1. rutile (TiO2), (001) surface plane, 7.4 Å film: r²SCAN (remark: doubtful: it includes the strain energy of another functional's geometry) surface energy γ 1.94 J/m^2; vs expt.: TiO2 (rutile, P42/mnm): mean surface energy = 2.2 J/m² (surface enthalpy)
2. TaNbW2 (space group C2/c), (001) surface, 6.9 Å film: GGA-PBE surface energy γ 2.83 J/m^2
3. ordered Hf0.5Zr0.5 (space group P-6m2, no. 187), (11-20) surface plane, 11.1 Å film: PET-MAD-S 1.6 (machine-learned potential) surface energy γ 1.97 J/m^2
4. ordered CsCl0.5I0.5 (space group R-3m, no. 166), (11-20) surface plane, 10.0 Å film: PW91 (remark: doubtful: it includes the strain energy of another functional's geometry) surface energy γ 0.13 J/m^2
5. PbSnSeTe (space group R3m), (11-20) surface, 4.5 Å film: DFT-LDA (remark: doubtful: it includes the strain energy of another functional's geometry) surface energy γ 0.37 J/m^2
6. alpha-Bi, (10-11) surface plane, 15.1 Å film: GGA-PBE surface energy γ 0.30 J/m^2; vs expt.: Bi (phase not stated): mean surface energy = 0.521 J/m² (512 K, in vacuum or argon)
7. Al3Sb2As (space group P3m1, no. 156), (11-20) surface plane, 8.6 Å film: PBE+D3(BJ) (remark: doubtful: it includes the strain energy of another functional's geometry) surface energy γ 0.74 J/m^2
8. Sn2PbS3 (space group P-3m1, no. 164), (10-10) surface plane, 7.2 Å film: GGA-PBEsol (remark: doubtful: it includes the strain energy of another functional's geometry) surface energy γ 0.49 J/m^2
9. Ni3Sn3Bi (space group Cm), (010) surface, 10.2 Å film: r²SCAN+rVV10 (remark: doubtful: it includes the strain energy of another functional's geometry) surface energy γ 1.21 J/m^2
10. Hf2TiC3 (space group Immm, no. 71), (001) surface plane, 19.1 Å film: SevenNet-0 (machine-learned potential) surface energy γ 3.19 J/m^2
11. Cs2NaBr3 (space group P-3m1, no. 164), (11-20) surface plane, 4.7 Å film: PET-OMat-S (machine-learned potential) surface energy γ 0.10 J/m^2
12. zinc-blende GaAs (space group F-43m), (110) surface, 8.0 Å film: PBE+D3(BJ) surface energy γ 0.81 J/m^2; vs expt.: surface energy = 0.87 J/m² ((110) face, fracture energy, fracture experiments)
13. theta-TaN (space group P-6m2, no. 187), (11-20) surface plane, 10.2 Å film: SevenNet-0 (machine-learned potential) surface energy γ 1.96 J/m^2
14. L12 PtAu3 (space group Pm-3m), (111) surface, 7.0 Å film: SevenNet-l3i5 (machine-learned potential) surface energy γ 1.04 J/m^2
15. alpha-ZrSi (space group Pnma, no. 62), (001) surface plane, 10.6 Å film: r²SCAN surface energy γ 2.39 J/m^2
16. ZrN (space group P63/mmc), (10-10) surface, 8.2 Å film: GGA-PBEsol surface energy γ 1.75 J/m^2
17. LaLuO3 (space group P3m1, no. 156), (11-20) surface plane, 7.5 Å film: GGA-PBE surface energy γ 0.94 J/m^2
18. Fe2PtNi (space group Pmmm), (110) surface, 4.2 Å film: GGA-PBEsol surface energy γ 2.21 J/m^2
19. TiNbN2 (space group I4_1/amd, no. 141), (001) surface plane, 8.6 Å film: PET-OMat-S (machine-learned potential) surface energy γ 0.90 J/m^2
20. ZrWC2 (space group P-6m2, no. 187), (11-20) surface plane, 7.7 Å film: DFT-LDA (remark: doubtful: it includes the strain energy of another functional's geometry) surface energy γ 3.92 J/m^2
21. w-BN (space group P6_3mc, no. 186), (10-10) surface plane, 8.8 Å film: r²SCAN surface energy γ 2.15 J/m^2
22. zinc-blende GaN (space group F-43m, no. 216), (110) surface plane, 8.0 Å film: r²SCAN+SOC (remark: doubtful: it includes the strain energy of another functional's geometry) surface energy γ 2.03 J/m^2
23. GaAlNP (space group P3m1), (11-20) surface, 8.6 Å film: GGA-PBEsol surface energy γ 0.39 J/m^2
24. ordered PbSe0.5Te0.5 (space group R-3m, no. 166), (11-20) surface plane, 4.5 Å film: GGA-PBE surface energy γ 0.18 J/m^2
25. YCo2Ge2 (space group I4/mmm, no. 139), (100) surface plane, 3.9 Å film: MACE-MPA-0 (machine-learned potential) surface energy γ 1.55 J/m^2
26. Hf5ZrN6 (space group C2/m, no. 12), (100) surface plane, 14.5 Å film: r²SCAN (remark: doubtful: it includes the strain energy of another functional's geometry) surface energy γ 2.97 J/m^2
27. LiGaS2 (space group R3m, no. 160), (11-20) surface plane, 7.2 Å film: GGA-PBE surface energy γ 0.03 J/m^2
28. TaVC2 (space group P4/mmm, no. 123), (110) surface plane, 6.5 Å film: PET-OMAD-S (machine-learned potential) surface energy γ 1.48 J/m^2
29. Mg2ZnO3 (space group C2/m, no. 12), (010) surface plane, 9.1 Å film: GGA-PBE surface energy γ 1.76 J/m^2
30. VNbS4 (space group Cmmm, no. 65), (010) surface plane, 12.4 Å film: PET-OMat-S (machine-learned potential) surface energy γ 0.17 J/m^2
31. hcp Ti, (10-10) surface plane, 12.7 Å film: GGA-PBE surface energy γ 2.05 J/m^2; vs expt.: Ti (P63/mmc): mean surface energy = 1.7 J/m²
32. Ga2CO (space group R3m, no. 160), (11-20) surface plane, 4.9 Å film: MACE-MPA-0 (machine-learned potential) surface energy γ 0.93 J/m^2